First-principles data

crystal & space group & theory & magnetic moment [μB/atom] \\
\hline
cubic NiSnTe & P2$_{1}$3 & r2SCAN & 0.00 \\